DFT results

When the complex formed by substitutional F on the O site and a vacancy on the N sublattice in sinoite (Si$_2$N$_2$O) (charge -1, spin 1/2, about C1 symmetry, nucleus: N with 3 Si at 1.69 to 1.82 Å, 1.82 Å from the atom with the most spin) is calculated with hybrid DFT (HSE06), the isotropic part of the nitrogen-14 hyperfine tensor is 28.0 MHz, the dipolar hyperfine coupling T of ¹⁴N (A∥ = A$_{iso}$ + 2T) is 2.09 MHz, the e²Qq/h (¹⁴N) is -2.03 MHz, the EFG asymmetry (V$_{xx}$ − V$_{yy}$)/V$_{zz}$ is 0.26, the integrated spin magnetization in the atom's Voronoi volume is 0.052 electrons and the PAW-sphere s spin population of the atom is 0.009 electrons.

We ran hybrid DFT (HSE06) on the complex formed by substitutional B on the Si site and substitutional P on the Si site in beta-Si$_3$N$_4$ (charge +1, spin 1/2, about C1 symmetry, nucleus: N with 3 Si at 1.74 to 1.75 Å, 2.77 Å from the atom with the most spin) and found that its isotropic part of the nitrogen-14 hyperfine tensor is 7.89 MHz, its dipolar hyperfine coupling T of ¹⁴N (A∥ = A$_{iso}$ + 2T) is 5.84 MHz, its e²Qq/h (¹⁴N) is -1.38 MHz, its EFG asymmetry (V$_{xx}$ − V$_{yy}$)/V$_{zz}$ is 0.09, its integrated spin magnetization in the atom's Voronoi volume is 0.102 electrons and its PAW-sphere s spin population of the atom is 0.004 electrons.

When a N interstitial in AlN (charge 0, spin 1/2, about Cs symmetry, nucleus: N with 1 N at 1.36 Å and 2 Al at 1.83 to 1.84 Å, part of the defect and with the most spin) is calculated with r2SCAN on HSE06 geometries (remark: in a test radical the isotropic part was over 25% off the all-electron value), the isotropic part of the nitrogen-14 hyperfine tensor is 37.3 MHz and the dipolar hyperfine coupling T of ¹⁴N (A∥ = A$_{iso}$ + 2T) is 32.1 MHz.

When a vacancy on the B sublattice in hexagonal BN (at the measured lattice, charge -2, spin 1/2, about Cs symmetry, nucleus: N with 3 B at 1.43 to 1.47 Å, 2.47 Å from the atom with the most spin, mean of 2 alike) is calculated with DD-PBE0 on HSE06 geometries, the isotropic part of the nitrogen-14 hyperfine tensor is 7.42 MHz, the dipolar hyperfine coupling T of ¹⁴N (A∥ = A$_{iso}$ + 2T) is 1.19 MHz, the e²Qq/h (¹⁴N) is -0.07 MHz and the integrated spin magnetization in the atom's Voronoi volume is 0.018 electrons.

We ran r2SCAN on HSE06 geometries on a vacancy of Ga in wurtzite GaN (P63mc) (charge -2, spin 1/2, about Cs symmetry, nucleus: N with 3 Ga at 1.92 to 1.93 Å, with the most spin) (remark: in a test radical the isotropic part was over 25% off the all-electron value) and found that its isotropic part of the nitrogen-14 hyperfine tensor is 60.5 MHz and its dipolar hyperfine coupling T of ¹⁴N (A∥ = A$_{iso}$ + 2T) is 36.5 MHz.